Calculated properties

Calculations on a H interstitial defect in P-copper(I) tetrathiomolybdate (at the allowed chemical potentials that minimize its formation energy) with r²SCAN+rVV10 with HSE06 band edges yield a ΔH_f (E_F = E_VBM + E_g/2) of 1.42 eV. Calculations on a self-trapped electron in Ga3O3(PO4) (R3m) with r2SCAN meta-GGA (remark: no self-trapped carrier was found) yield an energy gain of the trapped state over the delocalized state of 0.00 eV.